Simulation summary

| Compound | Symmetry | Method | Result |
|---|---|---|---|
| Sb8Se9 | R-3m | r²SCAN+rVV10 | mean Bader basin volume (Sb) 25.1 Å³; mean Bader basin volume (Se) 30.2 Å³ |
| hexagonal Ca6IrSb2 | P-62m, no. 189 | r²SCAN+rVV10 | states at the Fermi level per eV per atom of its element (Ca 3d) 0.31; states at the Fermi level per eV per atom of its element (Ir 5d) 0.11; states at the Fermi level per eV per atom of its element (Sb 5s) 0.012; states at the Fermi level per eV per atom of its element (Sb 5p) 0.10 |
| ZnAl2Se4 | Pm | r²SCAN+rVV10 | electrons per atom (filled shells, Zn 3d) 10; band centre from the valence band top (filled shells, Zn 3d) -7.46 eV; electrons per atom (filled shells, Al 3p) 1.7; electrons per atom (filled shells, Se 4p) 4.7; band centre from the valence band top (filled shells, Se 4p) -3.21 eV |
| triclinic Bi3O5 | P-1, no. 2 | r2SCAN | mean Bader charge (Bi) 2.04 e; mean Bader charge (O) -1.23 e |
| tetragonal Li2TlAlTe4 | I-4, no. 82 | r²SCAN+rVV10 | volume 31.6 Å³ per atom |
| monoclinic KSb(CO3)2 | C2/c, no. 15 | r2SCAN | mean electron effective mass 5.50 electron masses |
| monoclinic BaSrCaWO6 | Cm, no. 8 | r2SCAN | r2SCAN gap without the coupling 3.48 eV |
| monoclinic Ba2Pt3NbO12 | C2, no. 5 | r2SCAN | net magnetic moment 0.17 μB per atom |
| ZrFeNi | Imma | r2SCAN | electrons per atom (filled shells, Zr 4d) 3.2; band centre from the Fermi level (filled shells, Zr 4d) -2.38 eV; electrons per atom (filled shells, Fe 3d) 6.7; band centre from the Fermi level (filled shells, Fe 3d) -2.76 eV; electrons per atom (filled shells, Ni 3d) 8.8; band centre from the Fermi level (filled shells, Ni 3d) -2.45 eV |
| hexagonal InAl3Te4 | P6_3mc, no. 186 | r²SCAN+rVV10 | elastic constant (C11) 71.5 GPa; elastic constant (C12) 20.3 GPa; elastic constant (C13) 8.8 GPa; elastic constant (C33) 28.7 GPa; elastic constant (C44) 8.5 GPa |
| cubic Zr12Co6In | Im-3, no. 204 | r2SCAN | wavelength (dip in reflectance) 540 nm; reflectance (dip in reflectance) 53 % |
| cubic TiCo4Ir | F-43m, no. 216 | r2SCAN | net magnetic moment 1.16 μB per atom |
| monoclinic Cs2Hg5 | C2/m, no. 12 | r2SCAN | resistivity times mean free path along worst axis 49.8 ×10⁻¹⁶ Ω m² |
| orthorhombic calcium thiosilicate | Fddd, no. 70 | r²SCAN + SOC | r2SCAN gap with the coupling 3.01 eV |
| monoclinic NiCu2Au8 | C2/m, no. 12 | r2SCAN | mean Bader basin volume (Ni) 11.5 Å³; mean Bader basin volume (Cu) 11.2 Å³; mean Bader basin volume (Au) 17.6 Å³ |
| trigonal BiScTeO6 | P-31c, no. 163 | r²SCAN shifted to the HSE06 gap + SOC | onset of direct absorption at 1 per μm 3.30 eV; computed onset above band gap 0.13 eV; onset of direct absorption at 10 per μm 3.91 eV; direct absorption at 589 nm 0.00 per μm; efficiency of an ideal solar cell 0.5 μm thick by direct absorption 2.2 % |
| tetragonal NaCa2C3H | P4/mbm, no. 127 | r2SCAN | formation energy -0.26 eV per atom |
| triclinic C17H15NO4 | P-1, no. 2 | r²SCAN+rVV10 | nearest neighbours (H–N) 1.02 Å; nearest neighbours (C–H) 1.08 Å; nearest neighbours (C–O) 1.21 Å; nearest neighbours (C–C) 1.37 Å |
| triclinic BaAg2RuBr8 | P-1, no. 2 | r²SCAN+rVV10 | mean Bader charge (Ag) 0.51 e; mean Bader charge (Ba) 1.57 e; mean Bader charge (Ru) 1.06 e; mean Bader charge (Br) -0.46 e |
| C12H14ClN5O4 | P-1 | r²SCAN+rVV10 | formation energy -0.30 eV per atom |
| monoclinic Mn2O(PO4) | C2/c, no. 15 | r²SCAN+U shifted to the HSE06 gap | refractive index at 589 nm (at 14° from a) 1.91; refractive index at 589 nm (along b) 2.38; refractive index at 589 nm (at 17° from c) 3.25 |
| triclinic V3TeI4Br3 | P1, no. 1 | r²SCAN+U+rVV10 | volume 30.9 Å³ per atom |
| Mn2Pd2Pt | Immm | r2SCAN | mean Bader charge (Mn) 0.93 e; mean Bader charge (Pd) -0.43 e; mean Bader charge (Pt) -0.99 e |
| Ca2Au6Zn3 | R-3c | r2SCAN | unscreened plasma energy of free electrons 4.59 eV; least unscreened plasma energy over polarisations 4.33 eV; plasmonic quality −ε1/ε2 at 633 nm 0.63; sunlight absorbed by an opaque piece 29 %; daylight through a 10 nm film 27 %; width of hyperbolic range 0.00 eV |